DFT-HSE06 predicts that SrGaBS4 (P4/nbm, #125) (remark: doubtful) has a hole mass (harmonic mean over directions) of 0.702 m_e.